rhombohedral Hf2V3Ni in R-3m by PBEsol with spin–orbit coupling -> electron phonon coupling lambda 0.54, three lowest branches share of lambda 25 %, superconducting temperature 1.9 K, superconducting temperature anisotropic 2.1 K, superconducting temperature by McMillan's formula 2.2 K, superconducting temperature by Allen and Dynes formula 2.3 K
tetragonal HfGeTe in P4/nmm by r2SCAN meta-GGA -> electron phonon coupling lambda 0.18, three lowest branches share of lambda 14 %, superconducting temperature 0.00 K, superconducting temperature anisotropic 0.00 K, Sommerfeld coefficient with phonon enhancement 1.7 mJ/(K² mol of formula units), states of both spins at Fermi level 0.20 per eV per atom
NiAs-type IrSb by r2SCAN meta-GGA -> electron phonon coupling lambda 0.89, three lowest branches share of lambda 66 %, superconducting temperature 4.2 K, superconducting temperature anisotropic 4.6 K, superconducting temperature by McMillan's formula 4.4 K, superconducting temperature by Allen and Dynes formula 4.6 K
hexagonal Zr6GaBi2 in P-62m by PBEsol with spin–orbit coupling -> electron phonon coupling lambda 0.16, three lowest branches share of lambda 18 %, superconducting temperature 0.00 K, superconducting temperature anisotropic 0.00 K, Sommerfeld coefficient with phonon enhancement 8.2 mJ/(K² mol of formula units), states of both spins at Fermi level 0.33 per eV per atom